NaNdFeWO₆ (P2₁) was studied in HSE06 (remark: 4f levels left out), where its theoretical smallest direct gap equals 2.49 eV and its theoretical band gap with SOC equals 2.31 eV.

Hg₂Mn₃O₈ (C2/m) was studied in r²SCAN+U, where its theoretical smallest direct gap equals 1.70 eV and its theoretical band gap with SOC equals 1.56 eV.

Within HSE06, FrHg₃F₇ (C2/m) is found to have a theoretical smallest direct gap of 3.11 eV, a theoretical band gap with SOC of 2.81 eV and a theoretical minimum vertical band gap in the presence of SOC of 3.01 eV.

BaAgAuSe₂ (Cmme) was studied in HSE06, where its theoretical smallest direct gap equals 1.45 eV, its theoretical band gap with SOC equals 1.26 eV and its theoretical minimum vertical band gap in the presence of SOC equals 1.38 eV.

Within HSE06, K₂NaBO₃ (C2) is found to have a theoretical smallest direct gap of 4.74 eV and a theoretical band gap with SOC of 4.60 eV.

Within HSE06, Rb₂Na₃ReO₆ (C2/m) is found to have a theoretical smallest direct gap of 3.57 eV, a theoretical band gap with SOC of 3.51 eV and a theoretical minimum vertical band gap in the presence of SOC of 3.51 eV.

Within HSE06, half-Heusler HfPdSn (F-43m) is found to have a theoretical smallest direct gap of 1.76 eV, a theoretical band gap with SOC of 0.58 eV and a theoretical minimum vertical band gap in the presence of SOC of 1.56 eV.

Within HSE06, Ag2Sc2US6 (C2/m) is found to have a theoretical smallest direct gap of 2.50 eV.